1. (2×2)-O_hcp/Ru(0001) at θ_O = 0.25, C atom (bonded to 3 H and Si; C-Si 1.86 Å; one of 2 alike) of intact adsorbed SiMe3(NEt2), adsorbate coverage of 0.99 per nm²: r²SCAN ΔSCF on r²SCAN+rVV10 geometries (remark: its lab check passed, but had no case like this; the hole is probably overscreened in this small cell) C 1s binding energy (referenced to the Fermi level, calibrated to one measured line) 284.23 eV
2. amorphous SiO2 with a surface Si-CH3 density of 4.1 nm⁻², C atom (in C2H6Ga; bonded to 3 H and Ga; one of 2 alike) of reacted GaMe3 (split into C2H6Ga (on O) and CH3 (on Si)), adsorbate coverage of 0.69 per nm²: HSE06 ΔSCF on r²SCAN+rVV10 geometries (remark: its lab check passed, but had no case like this; one small patch, and a learned potential made the glass; other products may be lower) BE(C 1s) relative to E_vac of the surface prior to adsorption (single-line experimental calibration) 289.44 eV
3. bare Rh(111), C atom (in CO; bonded to O, and to 3 Rh of the surface) of reacted COS (split into CO (on Rh) and S (on Rh)), coverage 1.01 per nm²: r²SCAN ΔSCF on r²SCAN+rVV10 geometries (remark: its lab check passed, but had no case like this; other products may be lower) C 1s binding energy (referenced to the Fermi level, calibrated to one measured line) 285.22 eV
4. Al2O3 (amorphous, 7.2 surface F per nm²), C atom (in C2H6In; bonded to 3 H and In; one of 2 alike) of reacted InMe3 (split into C2H6In (on F) and CH3 (on Al)), adsorbate coverage of 0.90 per nm²: r²SCAN ΔSCF on r²SCAN+rVV10 geometries (remark: its lab check passed, but had no case like this; one small patch, and a learned potential made the glass; the surface is metastable, as it has a lower form; other products may be lower) BE(C 1s) relative to E_vac of the surface prior to adsorption (single-line experimental calibration) 291.00 eV
5. fluorine-passivated Si(100)-2×1 surface with a single F on every dimer atom, C atom (in CH3; bonded to 3 H, and to Si of the surface) of reacted AlMe2Cl (split into CH3AlClF (with F from the slab, on F) and CH3 (on Si)), adsorbate coverage of 0.85 per nm²: r²SCAN ΔSCF on r²SCAN+rVV10 geometries (remark: its lab check passed, but had no case like this; other products may be lower) BE(C 1s) relative to E_vac of the surface prior to adsorption (single-line experimental calibration) 289.95 eV
6. clean (110) surface of RuAl, C atom (bonded to H and 2 C, and to Ru of the surface; one of 2 alike) of intact adsorbed pyrrole, adsorbate coverage of 1.00 per nm²: r²SCAN ΔSCF on r²SCAN+rVV10 geometries (remark: its lab check passed, but had no case like this) C 1s binding energy (referenced to the Fermi level, calibrated to one measured line) 284.10 eV
7. HfO2(-111) (monoclinic, hydroxylated, 2.3 terminal OH nm⁻² + 2.3 bridging OH nm⁻²), C atom (in C10H24MoN3; bonded to N and 3 C; C-N 1.49 Å, C-C 1.53 to 1.54 Å) of the adsorbed product of the step O-H* + Mo(NtBu)2(NMe2)2 → O-Mo(NtBu)2(NMe2)* + HNMe2, adsorbate coverage of 0.76 per nm²: PBEsol ΔSCF on r²SCAN+rVV10 geometries (remark: its lab check passed, but had no case like this; the product may have lower forms) BE(C 1s) relative to E_vac of the surface prior to adsorption (single-line experimental calibration) 290.73 eV
8. clean (100) surface of TiN, C atom (bonded to 3 H and O) of intact adsorbed MeOH, adsorbate coverage of 0.86 per nm²: PBEsol ΔSCF on r²SCAN+rVV10 geometries (remark: its lab check passed, but had no case like this) C 1s binding energy (referenced to the Fermi level, calibrated to one measured line) 287.63 eV
9. pristine Cu(111), C atom (in C2H5; bonded to 3 H and C) of reacted ZnEt2 (split into C2H5Zn (on Cu) and C2H5 (on Cu)), adsorbate coverage of 0.67 per nm²: RPBE ΔSCF on r²SCAN+rVV10 geometries (remark: its lab check passed, but had no case like this; other products may be lower) C 1s binding energy (referenced to the Fermi level, calibrated to one measured line) 284.39 eV
10. pristine Mo(110), C atom (in C4H12NSi; bonded to 3 H and Si; C-Si 1.91 Å) of reacted SiMe3(NMe2) (split into C4H12NSi (on Mo) and CH3 (on Mo)), adsorbate coverage of 0.89 per nm²: PBEsol ΔSCF on r²SCAN+rVV10 geometries (remark: its lab check passed, but had no case like this; other products may be lower) C 1s binding energy (referenced to the Fermi level, calibrated to one measured line) 284.05 eV
11. gaseous isobutane, C atom (bonded to 3 H and C; one of 3 alike), isolated molecule: r²SCAN ΔSCF on r²SCAN+rVV10 geometries C 1s ionization potential (IP, relative to vacuum, aligned to one experimental line) 290.39 eV, C 1s CLS relative to C coordinated to 4 H in an isolated CH4 molecule -0.46 eV, ΔBE_initial(C 1s) vs. C bonded to 4 H in CH4(g) 0.12 eV, final-state relaxation contribution to the C 1s chemical shift from carbon bonded to 4 hydrogen atoms in the free CH4 molecule -0.58 eV
12. H-terminated 4H-SiC(0001) (one H per surface Si), C atom (in C3H9Si; bonded to 3 H and Si; one of 3 alike) of the adsorbed product of the step Si-H* + SiMe3(NMe2) → Si-SiMe3* + HNMe2, adsorbate coverage of 1.02 per nm²: PBEsol ΔSCF on r²SCAN+rVV10 geometries (remark: its lab check passed, but had no case like this; the product may have lower forms) BE(C 1s) relative to E_vac of the surface prior to adsorption (single-line experimental calibration) 288.87 eV, carbon 1s core-electron binding energy shift (ΔCEBE) from the same level in the substrate 0.71 eV
13. (2×2)-O_fcc/Ir(111) at θ_O = 0.25, C atom (in CH3In; bonded to 3 H and In) of reacted InMe3 (split into CH3In (on Ir) and 2 × CH3 (on Ir)), adsorbate coverage of 0.98 per nm²: PBEsol ΔSCF on r²SCAN+rVV10 geometries (remark: its lab check passed, but had no case like this; other products may be lower) C 1s binding energy (referenced to the Fermi level, calibrated to one measured line) 283.93 eV
14. gaseous tetraethoxygermane (Ge(OEt)4), C atom (bonded to 3 H and C; one of 4 alike), single molecule in vacuum: r²SCAN ΔSCF on r²SCAN+rVV10 geometries C 1s ionization potential (IP, relative to vacuum, aligned to one experimental line) 290.43 eV, C 1s CLS relative to C coordinated to 4 H in an isolated CH4 molecule -0.41 eV, ΔBE_initial(C 1s) vs. C bonded to 4 H in CH4(g) 0.26 eV, final-state relaxation contribution to the C 1s chemical shift from carbon bonded to 4 hydrogen atoms in the free CH4 molecule -0.67 eV
15. (001)-oriented anatase TiO2 after surface hydroxylation (4.7 × 10¹⁴ terminal OH groups/cm²), C atom (bonded to 3 H and C; 2.1 Å above the adsorbate-free surface's top heavy atom) of intact adsorbed iPrOH, adsorbate coverage of 0.78 per nm²: r²SCAN ΔSCF on r²SCAN+rVV10 geometries (remark: the real surface's full reconstruction is left out) BE(C 1s) relative to E_vac of the surface prior to adsorption (single-line experimental calibration) 290.68 eV
16. gaseous carbon tetrafluoride (CF4), C atom (bonded to 4 F), isolated molecule: RPBE ΔSCF on r²SCAN+rVV10 geometries C 1s ionization potential (IP, relative to vacuum, aligned to one experimental line) 301.22 eV, C 1s CLS relative to C coordinated to 4 H in an isolated CH4 molecule 10.38 eV
17. pristine Al(111), C atom (bonded to 2 C and O) of intact adsorbed acetylacetone (enol), adsorbate coverage of 0.91 per nm²: RPBE ΔSCF on r²SCAN+rVV10 geometries (remark: its lab check passed, but had no case like this) C 1s binding energy (referenced to the Fermi level, calibrated to one measured line) 285.60 eV
18. pristine Co(0001), C atom (in C6H5S; bonded to H and 2 C, and to Co of the surface; C-C 1.43 to 1.44 Å, C-surface Co 2.32 Å; one of 2 alike) of reacted PhSH (split into C6H5S (on Co) and H (on Co)), adsorbate coverage of 1.19 per nm²: r²SCAN ΔSCF on r²SCAN+rVV10 geometries (remark: its lab check passed, but had no case like this; other products may be lower) C 1s binding energy (referenced to the Fermi level, calibrated to one measured line) 284.67 eV
19. amorphous InGaZnO4 with 6.9 OH groups/nm², C atom (bonded to 3 H and N; one of 6 alike) of intact adsorbed SiH(NMe2)3, adsorbate coverage of 0.86 per nm²: PBEsol ΔSCF on r²SCAN+rVV10 geometries (remark: its lab check passed, but had no case like this; one small patch, and a learned potential made the glass; the surface is metastable, as it has a lower form; at best metastable, as a reacted form is lower) BE(C 1s) relative to E_vac of the surface prior to adsorption (single-line experimental calibration) 290.25 eV
20. distorted cubic TaN(100) without adsorbates, C atom (bonded to H, 2 C and Hf; one of 5 alike) of intact adsorbed HfCp(NMe2)3, adsorbate coverage of 0.65 per nm²: RPBE ΔSCF on r²SCAN+rVV10 geometries (remark: its lab check passed, but had no case like this; the thin slab distorts; the surface is metastable, as it has a lower form; the slab is probably too thin, so it may be 0.4 eV off; a bond of the surface opens; the hole is probably overscreened in this small cell; a charge-transfer final state, so the main line may lie higher) C 1s binding energy (referenced to the Fermi level, calibrated to one measured line) 285.13 eV
21. bare W(110), C atom (in C10H9ClHf; bonded to H, 2 C and Hf; one of 7 alike) of reacted HfCp2Cl2 (split into C10H9ClHf (on W), H (on W) and Cl (on W)), coverage 0.88 per nm²: r²SCAN ΔSCF on r²SCAN+rVV10 geometries (remark: its lab check passed, but had no case like this; other products may be lower; a charge-transfer final state, so the main line may lie higher) C 1s binding energy (referenced to the Fermi level, calibrated to one measured line) 285.04 eV
22. uncovered (111) face of CoSi2 with a terminal silicon–cobalt–silicon trilayer, C atom (bonded to O and W, and to 2 Si and Co of the surface) of intact adsorbed W(CO)6, adsorbate coverage of 0.91 per nm²: RPBE ΔSCF on r²SCAN+rVV10 geometries (remark: its lab check passed, but had no case like this; partly dissociated, with a bond stretched by over 18%; at best metastable, as a reacted form is lower) C 1s binding energy (referenced to the Fermi level, calibrated to one measured line) 284.63 eV
23. clean (10-10) surface of AlN, C atom (bonded to H and 2 C) of intact adsorbed acetylacetone (enol), adsorbate coverage of 1.08 per nm²: HSE06 ΔSCF on r²SCAN+rVV10 geometries (remark: its lab check passed, but had no case like this; at best metastable, as a reacted form is lower) BE(C 1s) relative to E_vac of the surface prior to adsorption (single-line experimental calibration) 288.92 eV
24. bare, unpassivated (-111) surface of the monoclinic polymorph of ZrO2, C atom (bonded to 3 H and Si; one of 3 alike) of intact adsorbed SiMe3Cl, adsorbate coverage of 0.75 per nm²: PBEsol ΔSCF on r²SCAN+rVV10 geometries (remark: its lab check passed, but had no case like this; at best metastable, as a reacted form is lower) BE(C 1s) relative to E_vac of the surface prior to adsorption (single-line experimental calibration) 290.16 eV